Computed values

According to ωB97M-V//ωB97X-D3(BJ), the gas-phase dissociative ionization e⁻ + ZnMe(OH) → ZnMe⁺ + OH + 2 e⁻ (remark: not checked against measurements) has a thermochemical threshold at 0 K of 11.62 eV. According to r2SCAN+rVV10 with HSE06 band edges, interstitial Co in zinc-blende InP (F-43m) (in the growth that favours it most, with chemical potentials relative to the elements of -0.38 eV for Co) (remark: a lower state may be missing; the defect may not keep this charge in a larger cell; not checked against measurements) has a formation energy in the +3 charge state with the Fermi level at the valence band maximum of 1.82 eV. At the rev-vdW-DF2 level, CH3F adsorbed on Si-terminated NiSi2(111) shows a ΔE_ZPE upon adsorption of 0.02 eV, a total net Bader charge summed over the adsorbate atoms of -0.03 e, a Δφ on adsorption at 1.15 nm² per adsorbate of -0.21 eV and an ω_max of the adsorbate (harmonic) of 3033 cm-1. At the r²SCAN level, interstitial H in amorphous In-Zn oxide (In:Zn = 1:3) (charge -1, with H bonded to Zn at 1.71 Å, Zn at 1.81 Å, and 2.68 Å from the nearest O) (remark: a learned potential made the glass; this method's wavenumbers just missed their lab check) shows a harmonic ν_max of H of 1386 cm-1 and a Bader charge on H of -0.46 e. At the harmonic transition-state theory on r2SCAN+rVV10//rev-vdW-DF2 level, the reaction SiH2SiH2* → 2 SiH2* on Si-terminated tetragonal WSi2(112) (remark: the same calculation in rev-vdW-DF2 missed its lab check on barriers) shows a base-10 logarithm of the forward reaction rate constant in s⁻¹ at 200 °C of 3.7, a base-10 logarithm of the forward reaction rate constant in s⁻¹ at 300 °C of 5.3, a base-10 logarithm of the forward reaction rate constant in s⁻¹ at 400 °C of 6.5 and a common logarithm of the rate constant of the back reaction in s⁻¹ per site, at 300 °C and unit coverages of 2.9. At the ωB97X-D3(BJ) level, gaseous BOF2 (name: difluorooxoboron) shows a d(B–O) of 1.366 Å, a boron–fluorine distance (centre to ligand) of 1.321 Å, a bond angle ∠(F–B–F) of 121 deg and a θ(F–B–O) of 119 deg. According to optB86b-vdW, a 4-layer stack of H-MoTe2 in AbA BcB CbC BcB stacking (stacking order: bottom → top, anions: uppercase) (remark: not checked against measurements) has an in-plane lattice constant held at the single-layer value of 3.518 Å, an interlayer adhesion energy per interface of 25.73 meV/Å^2, an out-of-plane potential difference (top minus bottom, in vacuum) of -57.2 mV and an out-of-plane 2D polarization (positive upward) of -0.506 pC/m. According to HSE06 (partly with r2SCAN force constants) + T-matrix and Boltzmann transport, Zn on the Cd site in cadmium telluride (CdTe) (neutral charge state, defect density 1×10²⁰ cm⁻³) (remark: the same calculation in r2SCAN missed its lab check; a lower structure may have been missed; this charge state may not be the stable one) has a mean phonon-defect scattering rate at 0.5 THz (mass perturbation only) of 0.030 ns⁻¹, a mean phonon-defect scattering rate at 1 THz (mass perturbation only) of 1.6 ns⁻¹ and a mean phonon-defect scattering rate at 1.5 THz (mass perturbation only) of 9.9 ns⁻¹. According to r²SCAN, Mo on the In site in Al7 In1 N8 (Cm, no. 8) (ordered alloy) (remark: the spin is unsure) has an unpaired electron count at charge +3 of 0.0, an unpaired electron count at charge +2 of 1, an unpaired electron count at charge +1 of 2, an unpaired electron count at charge 0 of 3, an unpaired electron count at charge -1 of 4 and a m_loc(Mo), q = +2, PAW-sphere projection of 0.80 μB. According to HSE06-D3//r2SCAN+rVV10, COS on 2×1-reconstructed Si₀.₅Ge₀.₅(100) with both atoms of each dimer capped by one H (molecularly adsorbed at 0.82 per nm²) (remark: not checked against measurements; one random arrangement of the alloy) has an E_ad (negative values indicate attraction to the surface) of -0.30 eV. At the harmonic transition-state theory on rev-vdW-DF2 level, cyclo[C(CH₂CH₃)(SiH₂)CHCHCHCH]* ⟶ cyclo[C(CH₂CH₃)(SiH)CHCHCHCH]* + H* on CoSi₂(111) with Si termination (remark: this method missed its lab check on barriers) shows a base-10 logarithm of the forward reaction rate constant in s⁻¹ at 200 °C of 12.6, a base-10 logarithm of the forward reaction rate constant in s⁻¹ at 300 °C of 13.0, a base-10 logarithm of the forward reaction rate constant in s⁻¹ at 400 °C of 13.1 and a common logarithm of the rate constant of the back reaction in s⁻¹ per site, at 300 °C and unit coverages of 8.1. According to r²SCAN, an O atom (bonded to 3 Ga and 1 Zn; 3.77 Å from the defect) at an O vacancy holding two H (charge +2; as one H on metal and a hydroxyl; the missing O was bonded to 1 In, 1 Ga and 2 Zn; nearest metals Ga at 1.7 Å, Zn at 2.1 Å, Zn at 2.3 Å, In at 2.8 Å and Ga at 3.5 Å) in amorphous In-Ga-Zn oxide (In:Ga:Zn = 1:3:2) (remark: such values missed their lab check; a learned potential made the glass) has a C_Q(¹⁷O) of 3.49 MHz and a quadrupole asymmetry parameter η of 0.37. At the RPBE//rev-vdW-DF2 level, the reaction Rh(chd)* + O* → Rh(cyclo[CH2CHCHCHCHCH])* + OH* on Rh(211) (chd: 1,3-cyclohexadiene) shows an activation barrier with respect to the separately adsorbed reactants of 1.08 eV. According to r²SCAN, Cl on the Cu site at the (112)[1-10] symmetric tilt grain boundary of θ-CuAl₂ (boundary loaded with 1.21 solute atoms per nm²) (remark: not checked against measurements; may include another fault beside the boundary; a lower structure may exist) has a minimum E_seg with respect to an equivalent bulk CuAl₂ site (negative if bound) of -1.95 eV. According to ωB97M-V//ωB97X-D3(BJ), gaseous AsCl2(NEtMe) (name: dichloro(ethylmethylamino)arsine) (remark: the ion is at best metastable) has a cation relaxation energy (E_relaxed − E_neutral geometry) of -0.69 eV. At the r²SCAN level, an O atom (bonded to 2 In and 1 Ga at 1.84 to 2.20 Å) in non-crystalline In–Ga–Zn oxide with [In]:[Ga]:[Zn] = 4:2:3 (pristine, quenched model 1) (remark: such values missed their lab check; a learned potential made the glass) shows a C_Q(¹⁷O) of 5.43 MHz and a quadrupole asymmetry parameter η of 0.21. At the LDA level, w-GaN:B with B at 16.7% of cation sites (unstressed, disorder represented by a single Ga₄₀B₈N₄₈ quasirandom cell) (remark: not checked against measurements) shows an ε_⊥(0) relative to c at fixed strain of 9.99 and a static relative permittivity ε_r along c at constant strain of 13.41. According to RPBE//rev-vdW-DF2, surface-mediated loss of the CH₃NC(CH₃)NCH₂ ligand, Sc(CH₃NC(CH₃)NCH₂)* → Sc* + CH₃NC(CH₃)NCH₂*, on Al/Sc-terminated Al₃Sc(111) (remark: no saddle was found on the path) has a proposed-path barrier height above the adsorbed initial state of 1.30 eV. At the optB88-vdW//r2SCAN+rVV10 level, the reaction O-H* + Hf(NEtMe)4 → O-Hf(NEtMe)3* + HNEtMe (Hf(NEtMe)4 = tetrakis(ethylmethylamido)hafnium) on hydroxylated m-ZrO₂(-111) surface (4.5 bridging OH/nm²) (supercell area of 1.33 nm²) (remark: not checked against measurements) shows a reaction energy to the adsorbed products, relative to the separated reactants of -4.40 eV, a ΔE, separated reactants → separated products of -2.94 eV and a product desorption energy of 1.45 eV. At the r2SCAN ΔSCF level, an O atom (neighbours In at 2.04 Å (which has 5 O), In at 2.22 Å (5 O), In at 2.24 Å (6 O); 2.84 Å from the defect) at an O vacancy holding one H (charge -1; as H on metal; the missing O was bonded to 4 In; nearest metals In at 2.2 Å, In at 2.4 Å, In at 2.5 Å, In at 2.6 Å and In at 2.6 Å) in non-crystalline In–Ga–Zn oxide with [In]:[Ga]:[Zn] = 10:1:1 (remark: not checked against measurements; a learned potential made the glass; it may ionize in a larger cell; metals trap two of the electrons, and in HSE06 such forms are almost never as stable as charge +1; without the cell's charged background, about 0.2 eV higher per unit of positive charge) shows an O 1s core-level binding energy shift relative to the O average in the defect-free film of -0.23 eV. At the harmonic transition-state theory on RPBE//rev-vdW-DF2 level, the reaction CHCHC(O)CHCCHC* → CCHC(O)CHCCHC* + H* on Ru(0001) shows a base-10 logarithm of the forward reaction rate constant in s⁻¹ at 200 °C of 11.2, a base-10 logarithm of the forward reaction rate constant in s⁻¹ at 300 °C of 11.6, a base-10 logarithm of the forward reaction rate constant in s⁻¹ at 400 °C of 11.9 and a common logarithm of the rate constant of the back reaction in s⁻¹ per site, at 300 °C and unit coverages of 7.9. According to r2SCAN-D4//ωB97X-D3(BJ), the gas-phase dissociation ZrMeCl → ZrMe + Cl (remark: not checked against measurements; a ground state's spin is unsure) has a dissociation energy at 0 K of 5.33 eV. At the ωB97M-V//ωB97X-D3(BJ) level, gaseous SeO2Cl⁺ (rearranged, cation of: chlorodioxoselenium) shows a GS spin multiplicity of 1. At the r2SCAN+rVV10 level, monoclinic (P21/c) ZrO2 with La on 6.25% of the cation sites, Y on 6.25% of the cation sites and compensating vacancies on 3.12% of the O sites (stress-free, one quasi-random Zr28La2Y2O62 cell) shows an average low-frequency dielectric constant at constant strain of 20.6, a lowest principal static dielectric constant at constant strain of 17.6, an intermediate principal value of the clamped static dielectric tensor of 21.1 and a largest principal static dielectric constant at fixed strain of 23.0.